First-principles data

Q: What does r2SCAN+rVV10 give for RbCrP2Se5S2 (space group C2)?
A: The bulk over shear modulus is 2.06, the longitudinal sound speed is 3.11 km/s, the transverse sound speed is 1.69 km/s, the mean sound speed is 1.89 km/s, the Debye temperature is 188 K and the minimum lattice thermal conductivity is 0.41 W/(m K).

Q: What does r2SCAN+rVV10 give for Rb₂B₂P₂S₉ (space group Pmn2₁)?
A: The distance to the next valence band is 0.00 eV.

Task: estimate the r2SCAN result for Hf3Ti3CoAs2 (space group P-62m).
Answer: wavelength (dip in reflectance) 440 nm and reflectance (dip in reflectance) 43 %

Q: What does r2SCAN give for Sr₅Cu₂In (space group I4/mcm)?
A: The resistivity times mean free path along worst axis is 39.3 ×10⁻¹⁶ Ω m².

Task: estimate the r2SCAN result for Pr3Cu4Sn4 (space group Immm).
Answer: interband ε2 (3 eV) 16 and interband ε2 (5 eV) 9.0

Task: estimate the r2SCAN shifted to the HSE06 gap result for Bi₄(Te₂O₁₀)(IO₃)₂Cl₂ (space group Cc).
Answer: refractive index at 589 nm (at 26° from c) 2.13, refractive index at 589 nm (at 12° from a) 2.19 and refractive index at 589 nm (along b) 2.20

Q: What does r2SCAN give for MnRuPt₆ (space group C2/m)?
A: The states at the Fermi level per eV per atom of its element (Mn 3d) is 0.33, the states at the Fermi level per eV per atom of its element (Ru 4d) is 1.20 and the states at the Fermi level per eV per atom of its element (Pt 5d) is 0.97.

Task: estimate the r2SCAN result for BaRhSn (space group C2/m).
Answer: plasma frequency 2.31 eV, rms Fermi velocity 3.76 ×10⁵ m/s, resistivity times mean free path 38.5 ×10⁻¹⁶ Ω m², lowest plasma frequency 1.37 eV, highest plasma frequency 3.36 eV and resistivity times mean free path along best axis 20.4 ×10⁻¹⁶ Ω m²

Q: What does r2SCAN give for Zr₂ZnSb₃ (space group P4̄m2)?
A: The electrons per atom (filled shells, Sb 5p) is 3.6 and the band centre from the Fermi level (filled shells, Sb 5p) is -2.71 eV.

Task: estimate the r2SCAN result for TiTaPdAu (space group P4mm).
Answer: quadrupole coupling size (Ta) 874 MHz, highest NQR line (Ta) 187 MHz, field gradient Vzz (Pd) -7.58 ×10²¹ V/m², field gradient's asymmetry (Pd) 0.00, quadrupole coupling size (Pd) 121 MHz and highest NQR line (Pd) 36.3 MHz

Q: What does r2SCAN give for Ba₂CuO₂F (space group R3̄m)?
A: The theoretical band gap is 2.54 eV.

Q: What does r2SCAN+rVV10 give for Rb₃Np₃VS₈ (space group R3̄m)?
A: The formation energy is -1.74 eV/atom.

Q: What does r2SCAN+U give for ZnFeF₅ (space group P1̄)?
A: The nearest neighbours (Fe–F) is 1.91 Å and the nearest neighbours (Zn–F) is 1.91 Å.

Q: What does r2SCAN give for YIrC (space group P4₂/mmc)?
A: The bulk modulus is 150 GPa.

Q: What does r2SCAN give for Au₃Zn₄ (space group Immm)?
A: The unscreened plasma energy of free electrons is 8.18 eV, the least unscreened plasma energy over polarisations is 7.02 eV, the plasmonic quality −ε1/ε2 at 633 nm is 1.8, the sunlight absorbed by an opaque piece is 19 %, the daylight through a 10 nm film is 29 % and the width of hyperbolic range is 0.00 eV.

Task: estimate the r2SCAN result for La2Au4Al3Sn (space group P-4m2).
Answer: electrons per atom (filled shells, Al 3p) 2.3, band centre from the Fermi level (filled shells, Al 3p) -3.03 eV, electrons per atom (filled shells, Sn 5s) 1.4, band centre from the Fermi level (filled shells, Sn 5s) -7.97 eV, electrons per atom (filled shells, Sn 5p) 2.9 and band centre from the Fermi level (filled shells, Sn 5p) -3.55 eV